First-principles data

When YMg<sub>3</sub>Ga<sub>2</sub> in Immm is calculated with r2SCAN, the electron count per formula unit in the interstitial region is 0.07.

When Sr<sub>6</sub>Al<sub>2</sub>Bi in Immm is calculated with r2SCAN, the electron count per formula unit in the interstitial region is 0.43.

We ran r2SCAN on Zr<sub>4</sub>ZnAl in I422 and found that its electron count per formula unit in the interstitial region is 0.15.

When La12Ru3In2 in I4/mmm is calculated with r2SCAN, the electron count per formula unit in the interstitial region is 0.27.

When Y<sub>8</sub>RuGa<sub>2</sub> in C2/m is calculated with r2SCAN, the electron count per formula unit in the interstitial region is 0.17.

We ran r2SCAN on Y<sub>4</sub>Rh in I4<sub>1</sub>/amd and found that its electron count per formula unit in the interstitial region is 0.14.

We ran r2SCAN on Ti<sub>6</sub>CoNi in I4/mmm and found that its electron count per formula unit in the interstitial region is 0.43.

When Sr<sub>5</sub>Pd<sub>2</sub>Au in I4/mcm is calculated with r2SCAN, the electron count per formula unit in the interstitial region is 0.09.

We ran r2SCAN on Ti<sub>8</sub>Ta in I4/mmm and found that its electron count per formula unit in the interstitial region is 0.45.

We ran r2SCAN on Ti4ZnAl4 in I4/mmm and found that its electron count per formula unit in the interstitial region is 0.15.

When Ba2Sr3Bi3 in P63/mcm is calculated with r2SCAN+rVV10, the electron count per formula unit in the interstitial region is 0.23.

We ran r2SCAN on Sc<sub>8</sub>Te<sub>3</sub> in C2/m and found that its electron count per formula unit in the interstitial region is 0.12.

When La<sub>10</sub>Sb<sub>3</sub>Te<sub>3</sub> in P-62m is calculated with r2SCAN+rVV10, the electron count per formula unit in the interstitial region is 0.30.

We ran r2SCAN on Ti5AuGa2 in I4/mcm and found that its electron count per formula unit in the interstitial region is 0.10.